{"compound": "diamond-cubic germanium", "space_group": "Fd-3m", "system": "pair made of a substitutional B dopant and a Li interstitial defect, exp. lattice, q = 0, C3v", "method": "PBEsol", "remark": "may depend on the cell's size and k-points", "bond length Li-B (at the defect) [Å]": 2.300, "mean distance from B to 4 Ge neighbours (for the defect's B) [Å]": 2.177}